Compound, Method, Remark, Result
P213 PdGa(111) on P63/mmc MoSe2(0001), r²SCAN+rVV10, this method failed a lab check: work of separation, W_sep 0.948 J/m^2
Pm-3m VTc(110) on P2/c ScTaO4(110), r²SCAN+rVV10 with HSE06 band edges, this method failed a lab check: a barrier's change between two metals on one substrate, Schottky barrier height for electrons 1.29 eV; Schottky barrier height for holes 4.51 eV